Computed values

MnPtNi4 in Cmmm, -0.75% uniaxial strain along [100] by r²SCAN -> minimum optical phonon frequency ω_min at the Γ point (imaginary modes negative) 133.4 cm⁻¹
L12 TiAl3 in Pm-3m, cubic by HSE12s -> minimum optical phonon frequency ω_min at the Γ point (imaginary modes negative) 272.1 cm⁻¹
CsMg2Cd2Bi3 in P4mm, tetragonal by GGA-PBEsol -> minimum optical phonon frequency ω_min at the Γ point (imaginary modes negative) 15.78 cm⁻¹
MgAu2GeO4 in I-4, on the lattice of MgAg2GeO4 by r²SCAN -> minimum optical phonon frequency ω_min at the Γ point (imaginary modes negative) -131.7 cm⁻¹
tetrarooseveltite (BiAsO4), -1.5% biaxial strain in the (110) plane, other dimensions held by r²SCAN -> minimum optical phonon frequency ω_min at the Γ point (imaginary modes negative) 84.04 cm⁻¹, mean electronic dielectric constant ε_∞ 4.942, directionally averaged long-wavelength refractive index 2.223; vs measured: unstrained BiAsO4 (β, I41/a): refractive index = 2.2 (at 589 nm, only one index listed)
Ba2SrWO6 in Fm-3m by GGA-PBEsol -> minimum optical phonon frequency ω_min at the Γ point (imaginary modes negative) -152.2 cm⁻¹, mean electronic dielectric constant ε_∞ 4.507, directionally averaged long-wavelength refractive index 2.123, signed birefringence (n_ε − n_ω) 0.000
AlB2-type MgB2 in P6/mmm by r²SCAN -> minimum optical phonon frequency ω_min at the Γ point (imaginary modes negative) 340.9 cm⁻¹
B2 TiRu, -4.5% uniaxial strain along [111] by r²SCAN -> minimum optical phonon frequency ω_min at the Γ point (imaginary modes negative) 223.7 cm⁻¹
CsMg4P3 in P4/mmm, tetragonal by GGA-PBEsol -> minimum optical phonon frequency ω_min at the Γ point (imaginary modes negative) 40.86 cm⁻¹, mean electronic dielectric constant ε_∞ 6.786, orientation-averaged phonon thermal conductivity at 300 K 2.762 W m-1 K-1, κ_L perpendicular to c at 300 K 3.677 W m-1 K-1, lattice thermal conductivity in the c direction at 300 K 0.932 W m-1 K-1, orientation-averaged phonon thermal conductivity at 300 K for isotopically pure material 2.810 W m-1 K-1
Sc2Se3 in Immm, orthorhombic by PET-OMat-S (machine-learned potential) -> minimum optical phonon frequency ω_min at the Γ point (imaginary modes negative) 56.62 cm⁻¹
δ-AuSn in P63/mmc, hexagonal by SevenNet-l3i5 (machine-learned potential) -> minimum optical phonon frequency ω_min at the Γ point (imaginary modes negative) 38.45 cm⁻¹
ZrVAg in P4/nmm, tetragonal by PET-OMat-S (machine-learned potential) -> minimum optical phonon frequency ω_min at the Γ point (imaginary modes negative) 58.78 cm⁻¹
γ-TiAl in P4/mmm, +2.4% shear strain between [001] and [110] by GGA-PBEsol -> minimum optical phonon frequency ω_min at the Γ point (imaginary modes negative) 266.8 cm⁻¹
Ni2Ir in P-6m2, hexagonal by GGA-PBEsol -> minimum optical phonon frequency ω_min at the Γ point (imaginary modes negative) 58.74 cm⁻¹
Zn2SiGeSe6 in R3, rhombohedral, +1.5% uniaxial strain along [0001] by r2SCAN+D3(BJ) -> minimum optical phonon frequency ω_min at the Γ point (imaginary modes negative) 63.70 cm⁻¹
CdHg2ZnTe4 in P-4m2, tetragonal, +2% biaxial strain in the (110) plane, other dimensions held by GGA-PBEsol -> minimum optical phonon frequency ω_min at the Γ point (imaginary modes negative) 25.10 cm⁻¹